First-principles data

[HSE06 on r²SCAN geometries] InGaZnO₄ in a low-density amorphous state at 4.75 g/cm³, In atom (with a share of the trapped electrons; neighbours O at 2.13, 2.13 and 2.22 Å; nearest metal Zn at 2.64 Å; 1.95 Å from the defect) at an O vacancy holding one H (charge -1; as H on metal; the missing O was bonded to 1 In, 1 Ga and 1 Zn; nearest metals In at 2.0 Å, Zn at 2.0 Å, Ga at 2.0 Å, Ga at 3.0 Å and Zn at 3.7 Å) (remark: such values missed their lab check, which had only other elements; a learned potential made the glass; it may ionize in a larger cell; metals trap two of the electrons, and in HSE06 such forms are almost never as stable as charge +1): ¹¹⁵In C_Q = -318 MHz, quadrupolar asymmetry parameter η_Q = 0.38